Simulation summary

Q: What does r2SCAN+D3(BJ) give for SCl in Aea2 (remark: doubtful)?
A: The hole effective mass (harmonic mean over directions) is 3.884 mₑ.

Q: What does r²SCAN give for ScTaO4 in I-4m2?
A: The hole effective mass (harmonic mean over directions) is 1.808 mₑ.

Q: What does r2SCAN+D3(BJ) give for demicheleite-(I) (BiSI) in Pnma (-1.5% uniaxial strain along [100])?
A: The hole effective mass (harmonic mean over directions) is 1.379 mₑ, the strain energy E$_{s}$ is 0.683 meV atom⁻¹ and the σ$_{uniaxial}$ (tensile > 0) is -0.454 GPa.

Q: What does PBE+D3(BJ) give for rosiaite-type SrSb$_{2}$O$_{6}$ (-3% uniaxial strain along [0001]) (remark: doubtful)?
A: The hole effective mass (harmonic mean over directions) is 3.549 mₑ.

Task: estimate the PBE+D3(BJ) result for ordered In$_{0.75}$Al$_{0.25}$P$_{0.25}$As$_{0.75}$ in No. 160 (+1.5% biaxial strain in the (0001) plane, other dimensions held).
Answer: hole effective mass (harmonic mean over directions) 0.066 mₑ

Task: estimate the optB88-vdW result for yttrium scandium indium nitride (YScIn$_{2}$N$_{4}$) in No. 8 (+3% shear strain between [001] and [010]) (remark: doubtful).
Answer: hole effective mass (harmonic mean over directions) 0.577 mₑ

Task: estimate the r²SCAN result for barium zirconium lead oxide (Ba$_{2}$ZrPbO$_{6}$) in No. 123 (remark: doubtful).
Answer: hole effective mass (harmonic mean over directions) 0.598 mₑ

Task: estimate the GFN1-xTB (tight binding) result for GeSi$_{2}$N$_{4}$ in No. 74.
Answer: hole effective mass (harmonic mean over directions) 1.400 mₑ

Task: estimate the r²SCAN result for marcasite-type RuAs2 in Pnnm (+3% biaxial strain in the (001) plane, other dimensions held).
Answer: hole effective mass (harmonic mean over directions) 0.977 mₑ, strain energy E$_{s}$ 39.61 meV atom⁻¹ and average of the two in-plane principal stresses (tension taken as positive) 11.56 GPa

Q: What does GGA-PBE give for ordered KTa$_{0.5}$Nb$_{0.5}$O$_{3}$ in No. 160 (remark: doubtful)?
A: The hole effective mass (harmonic mean over directions) is 1.677 mₑ.

Q: What does mBJ give for barium lead tin oxide (BaPbSn$_{2}$O$_{6}$) in No. 123 (remark: doubtful)?
A: The hole effective mass (harmonic mean over directions) is 1.596 mₑ.

Q: What does SCAN give for yttrium indium nitride (Y$_{5}$InN$_{6}$) in No. 12?
A: The hole effective mass (harmonic mean over directions) is 0.498 mₑ.

Q: What does PW91 give for Hf2Zr2S3Se5 in P3m1 (+3% biaxial strain in the (0001) plane, other dimensions held)?
A: The hole effective mass (harmonic mean over directions) is 0.336 mₑ.

Q: What does mBJ give for GaSi2VO8 in I-4m2?
A: The hole effective mass (harmonic mean over directions) is 2.096 mₑ.

Task: estimate the r2SCAN+D3(BJ)-ATM result for triclinic H6 Li2 O10 S1 Se1 in P1, no. 1 (+1.6% biaxial strain in the (010) plane, other dimensions held) (remark: doubtful: this method may have relaxed the cell to another structure than the given one).
Answer: hole effective mass (harmonic mean over directions) 4.585 mₑ, strain energy E$_{s}$ 1.199 meV atom⁻¹ and average of the two in-plane principal stresses (tension taken as positive) 1.212 GPa

Task: estimate the AM05 result for cubic SrTiO$_{3}$ (+1.5% biaxial strain in the (001) plane) (remark: doubtful).
Answer: hole effective mass (harmonic mean over directions) 1.175 mₑ

Q: What does GGA-PBE give for BaHg$_{2}$Si$_{2}$Se$_{7}$ in No. 7 (+3% biaxial strain in the (001) plane, other dimensions held) (remark: doubtful)?
A: The hole effective mass (harmonic mean over directions) is 1.096 mₑ.

Q: What does DFT-LDA give for ordered W$_{0.5}$Mo$_{0.5}$S$_{0.25}$Te$_{1.75}$ in No. 6 (-1% uniaxial strain along [100])?
A: The hole effective mass (harmonic mean over directions) is 2.768 mₑ.

Q: What does GGA-PBE give for ordered Ge$_{0.3125}$Si$_{0.6875}$ in No. 6 (+1% biaxial strain in the (001) plane)?
A: The hole effective mass (harmonic mean over directions) is 0.158 mₑ, the strain energy E$_{s}$ is 2.599 meV atom⁻¹ and the average of the two in-plane principal stresses (tension taken as positive) is 1.893 GPa.

Task: estimate the r²SCAN result for cesium platinum carbide (Cs$_{2}$PtC$_{2}$) in No. 164.
Answer: hole effective mass (harmonic mean over directions) 0.389 mₑ

Q: What does GLLB-SC give for SiO$_{2}$ in No. 20 (-4.5% biaxial strain in the (100) plane) (remark: doubtful)?
A: The hole effective mass (harmonic mean over directions) is 2.459 mₑ.

Task: estimate the mBJ result for sodium lanthanum zirconium oxide (NaLaZr$_{2}$O$_{6}$) in No. 121.
Answer: hole effective mass (harmonic mean over directions) 1.557 mₑ

Task: estimate the RPBE result for ZrSn3C4 in P-43m (+1% uniaxial strain along [001]) (remark: doubtful).
Answer: hole effective mass (harmonic mean over directions) 0.720 mₑ

Q: What does GGA-PBEsol give for yttrium lead titanium oxide (Y$_{2}$PbTiO$_{6}$) in No. 155?
A: The hole effective mass (harmonic mean over directions) is 4.364 mₑ.